DFT results

crystal; space group; theory; volume [A^3/atom]
Na3Li(SO4)2·6H2O; R3c; r²SCAN+D4; 9